Computed values

r²SCAN predicts that BaSrZn2Ge2 [P-3m1, trigonal] (remark: metallic, and in good metals electrons carry most of the heat) has a bulk over shear modulus of 1.31, a longitudinal sound speed of 4.28 km/s, a transverse sound speed of 2.63 km/s, a mean sound speed of 2.91 km/s, a Debye temperature of 292 K and a minimum lattice thermal conductivity of 0.61 W/(m K).